Calculated properties

* amorphous SiO2 with 4.1 OH per nm², band of the antisymmetric C-H stretch of CH3 bonded to O (2 modes per cell) at the reacting site after the step O-H* + SiMe3(OMe) → O-SiMe2(OMe)* + CH4, 1.5 nm² cell: rev-vdW-DF2 (remark: one small patch, and a learned potential made the glass; the product may have lower forms) mean length of the stretching bonds 1.101 Å